Q: What does RPBE//rev-vdW-DF2 give for the loss of one H atom from adsorbed (CH3)2NNH2 to the Ru(0001) surface, leaving CH3N(CH2)NH2* and H*, at a NH precoverage of 9.8 per nm² (in-plane cell area 1.02 nm²) (remark: the layer rearranges into a higher form than its reference, and a lower one may exist; it binds differently on the clean surface)?
A: The change in apparent activation energy relative to the clean surface, both measured from the gas phase is 1.76 eV.

Task: estimate the harmonic transition-state theory on r2SCAN+rVV10//rev-vdW-DF2 result for the reaction Si2Cl6* → 2 SiCl3* on Co/Si-terminated CoSi(100) precovered with 13.7 Si per nm² (1.17 nm² cell) (remark: the same calculation in rev-vdW-DF2 missed its lab check on clean surfaces' barriers; the barrier may be too low, as DFT didn't follow the whole path; DFT didn't follow the whole path; the slab's lower magnetic state isn't used; may be too fast, as any rise to the separated fragments isn't counted).
Answer: decadic logarithm of the forward rate coefficient in s⁻¹ at 200 °C 4.0, decadic logarithm of the forward rate coefficient in s⁻¹ at 300 °C 5.5, decadic logarithm of the forward rate coefficient in s⁻¹ at 400 °C 6.6 and log10 of the reactive sticking probability at 300 °C -6.5

Task: estimate the r2SCAN ΔSCF on r2SCAN+rVV10 geometries result for a surface Si atom (bonded to 3 N, and to O of the adsorbate; 0.3 Å below the adsorbate-free surface's top heavy atom; Si-N 1.62 to 1.78 Å, Si-adsorbate O 1.69 Å; one of 2 alike) beside reacted dicobalt hexacarbonyl tert-butylacetylene (split into C12H9Co2O6 (on N and Si) and H (on N)) on bare β-Si3N4(0001) (coverage 0.67 per nm²) (remark: its lab check passed, but had no case like this; the surface is metastable, as it has a lower form; other products may be lower).
Answer: Si 2p3/2 binding energy (referenced to the vacuum level of the adsorbate-free surface, calibrated to one measured line) 106.61 eV, Si 2p3/2 chemical shift referenced to the substrate's own Si 2p3/2 line -0.20 eV, initial-state contribution to the substrate-referenced silicon 2p3/2 binding-energy shift -0.28 eV and core-hole screening contribution to the Si 2p3/2 BE shift relative to the substrate signal 0.08 eV

Task: estimate the rev-vdW-DF2 result for the band of the antisymmetric C-H stretch of CH3 bonded to N (2 modes per cell) at the reacting site before the step NMe2* → NMe* + CH3* (earlier: NMe2 is adsorbed alone) on adsorbate-free Mo(110) (in-plane cell area of 1.1 nm²) (remark: such values missed their lab check in r2SCAN+rVV10).
Answer: harmonic band position averaged over modes with intensities as weights 2944 cm⁻¹